Crystal	Functional	Spin moment of iron [μ_B]	expt.
bcc elemental iron	GGA-PBE	2.22	ordered moment = 2.18 μB (for Fe, net of 3d and 4s parts, neutron diffraction)